{"formula": "non-polar Pbcn phase of HfO₂ with 6.25% of the cations replaced by La and 6.25% by V", "case": "0 GPa, Hf₂₈La₂V₂O₆₄ quasirandom supercell, single configuration", "xc": "r2SCAN+rVV10", "mean La charge state from Bader partitioning, positive for electron loss [e]": 2.17, "mean Hf charge state from Bader partitioning, positive for electron loss [e]": 2.73, "mean V charge state from Bader partitioning, positive for electron loss [e]": 2.37, "mean O charge state from Bader partitioning, positive for electron loss [e]": -1.34}